Sn₇H (space group No. 164) by r2SCAN+rVV10 => depth of a free layer's highest filled level below the vacuum's 4.51 eV, step in the vacuum level across a free layer 0.00 eV, computed excess of a free layer's band gap over the crystal's 0.00 eV, net moment of a free layer 0 μB per nm², exfoliation energy 20.8 meV/Å²
HoGaO3 (space group Pnma) by r2SCAN meta-GGA => density 8.66 g/cm³, energy above competing phases 27 meV/atom
Li4HfTiO6 (space group C2/c) by HSE06 hybrid DFT => computed least direct gap 5.28 eV
NaLa4As2Te3 (space group R-3m) by r2SCAN meta-GGA => volume 32.5 Å³/atom
Cs₁₂HfSiTe₂F₁₆ (space group No. 164) by r2SCAN+rVV10 => volume 25.4 Å³/atom
GaRhTe3 (space group R3m) by r2SCAN+rVV10 => density 6.68 g/cm³, cohesive energy 3.67 eV/atom
Sr₂ZrTiN₄ (space group No. 99) by HSE06 hybrid DFT => computed least direct gap 2.01 eV, computed band gap with spin-orbit coupling 1.97 eV
Na₂Ti₃Te₂ (space group No. 139) by r2SCAN+rVV10 => largest atomic moment 0.74 μB, magnetisation 0.00 T, size of the spin polarisation at Fermi level 0.00 %, lead of parallel spins over the best other order -9 meV per magnetic atom
LaAsS (space group No. 62), (100) facet by r2SCAN meta-GGA => surface energy 0.53 J/m2
Sr₃PbSe₄ (space group No. 221), (100) facet by r2SCAN+rVV10 => surface energy 0.47 J/m2
Y₂WIr₃ (space group No. 166), (011̄5) facet by r2SCAN meta-GGA => surface energy 2.25 J/m2
BaSr₂GeO₄(O₂) (space group No. 36) by r2SCAN+rVV10 => net magnetic moment 0.00 μB/atom
CaMgSi₂O₆ diopside by HSE06 hybrid DFT => computed least direct gap 7.03 eV
Y₅Sn₃ (space group No. 193), (112̄2) facet by r2SCAN meta-GGA => surface energy 1.06 J/m2
Nd₇Sc₈ThO₂₄ (space group No. 6) by r2SCAN meta-GGA => density 6.32 g/cm³, energy above competing phases 35 meV/atom, states at Fermi level 0.13 per eV per atom
BSe (space group C2/m) by r2SCAN+rVV10 => shear modulus 33 GPa, Young's modulus 80 GPa
Ca₂Sc₂O₅ (space group No. 63) by PBE0 => computed least direct gap 5.86 eV, density 3.73 g/cm³, energy above competing phases 34 meV/atom
TaMoTe₄ (space group No. 51) by r2SCAN+D4 => bulk modulus 37 GPa
W₂SeS₃ (space group No. 187) by r2SCAN+rVV10 => density 8.02 g/cm³, energy above competing phases 10 meV/atom, cohesive energy 5.60 eV/atom
KSiIO6 (space group P312) by r2SCAN+rVV10 => formation energy -1.55 eV/atom
LiGdMg₂(BF₄)₈ (space group No. 12) by r2SCAN+rVV10 => volume 11.2 Å³/atom
TlInTaWO₆ (space group No. 74) by r2SCAN meta-GGA => formation energy -2.14 eV/atom
La₄FeIr₅ (space group No. 12) by r2SCAN meta-GGA => formation energy -0.67 eV/atom
Ba₄CaH₄(CN₂)₃ (space group No. 127) by r2SCAN meta-GGA => volume 16.7 Å³/atom